1. Ru (P63/mmc), ordered alloy with Cd on 1 of 16 Ru sites, neutral Ru15Cd cell of symmetry P-6m2, in tension along [0001], other stresses relaxed: r2SCAN (remark: run without spin, though a magnetic state lies lower at the highest stress) bond length d of the most stretched Ru–Ru pair at a tensile strain of 0% 2.659 Å, bond length d of the most stretched Ru–Ru pair at a tensile strain of 1% 2.676 Å, bond length d of the most stretched Ru–Ru pair at a tensile strain of 2.5% 2.703 Å, bond length d of the most stretched Ru–Ru pair at a tensile strain of 5% 2.754 Å, bond length d of the most stretched Ru–Ru pair at a tensile strain of 7.5% 2.838 Å, bond length d of the most stretched Ru–Ru pair at a tensile strain of 10% 2.951 Å